crystal	space group	case	theory	Q<sub>Bader</sub>(Bi), q = +1 [e]	Q<sub>Bader</sub>(Bi), q = 0 [e]	Q<sub>Bader</sub>(Bi), q = -1 [e]
cristobalite-like GeSe2	I-42d	Bi on Ge's site	r2SCAN+rVV10	0.99	1.04	1.05